Calculated properties

With r²SCAN, we obtain for Th2P2SeS (P4mm, No. 99) (1 + 1 superlattice) (remark: doubtful: the cells may differ in a second way, such as a distortion that only some of them made, so their differences needn't come from the stated change) a density of states within about 0.4 eV of the Fermi level of 0.283 states/eV per atom.
With GGA-PBEsol, we obtain for Al2AsP (P4/mmm, No. 123) (1 + 1 superlattice) a density of states within about 0.4 eV of the Fermi level of 0.344 states/eV per atom.
With GGA-PBE, we obtain for CoNiPd intermetallic (P3m1, No. 156) a density of states within about 0.4 eV of the Fermi level of 1.259 states/eV per atom, a spin polarisation near the Fermi level of -68.56 % and a largest spin moment on one atom of 1.865 μB.
Calculations on Ti4Ta2AlCrC4 (P-6m2, No. 187) (1 + 1 superlattice) with GGA-PBE yield a density of states within about 0.4 eV of the Fermi level of 0.442 states/eV per atom, a spin polarisation near the Fermi level of 5.55 % and a largest spin moment on one atom of 2.581 μB.
With GGA-PBEsol, we obtain for BaPtAl intermetallic (P-6m2, No. 187) a density of states within about 0.4 eV of the Fermi level of 0.781 states/eV per atom.
Calculations on BaSrTaSnO6 (P4mm) (1 + 1 superlattice) with r²SCAN yield a density of states within about 0.4 eV of the Fermi level of 0.242 states/eV per atom.
Calculations on In4Al2PNSb4 (P-4m2) (2 + 2 superlattice) with DFT-LDA yield a density of states within about 0.4 eV of the Fermi level of 0.129 states/eV per atom.
Calculations on the silver lithium bismuth antimonide Ag2Li4BiSb (P4/mmm, No. 123) (1 + 1 superlattice) with GGA-PBE (remark: doubtful: the cells may differ in a second way, such as a distortion that only some of them made, so their differences needn't come from the stated change) yield a density of states within about 0.4 eV of the Fermi level of 0.191 states/eV per atom.
Calculations on PtPdSiGe (Pc, No. 7) (2 + 2 superlattice) with optB86b-vdW yield a density of states within about 0.4 eV of the Fermi level of 0.311 states/eV per atom.
With GGA-PBE, we obtain for the sodium silver gold arsenide NaAgAuAs (Amm2, No. 38) (1 + 1 superlattice) a density of states within about 0.4 eV of the Fermi level of 0.136 states/eV per atom.
Calculations on HfZrSSeTe2 (P3m1) (1 + 1 superlattice) with GGA-PBE yield a density of states within about 0.4 eV of the Fermi level of 0.236 states/eV per atom.
Calculations on Sb (P6/mmm, No. 191) with revPBE yield a density of states within about 0.4 eV of the Fermi level of 0.582 states/eV per atom.
Calculations on WSiC2 (P6_3mc, No. 186) with DFT-LDA yield a density of states within about 0.4 eV of the Fermi level of 0.381 states/eV per atom.
Calculations on the tantalum niobium vanadium carbide Ta2NbVC4 (P-6m2, No. 187) (1 + 1 superlattice) with GGA-PBE yield a density of states within about 0.4 eV of the Fermi level of 0.739 states/eV per atom, a spin polarisation near the Fermi level of 2.82 % and a largest spin moment on one atom of 0.646 μB.
With GGA-PBEsol, we obtain for Fe2NiPt intermetallic (Pmmm, No. 47) a density of states within about 0.4 eV of the Fermi level of 0.799 states/eV per atom, a spin polarisation near the Fermi level of -35.60 % and a largest spin moment on one atom of 2.688 μB.
With WC, we obtain for the manganese ruthenium oxide MnRuO3 (R3c, No. 161) a density of states within about 0.4 eV of the Fermi level of 0.463 states/eV per atom, a spin polarisation near the Fermi level of 64.89 % and a largest spin moment on one atom of 3.305 μB.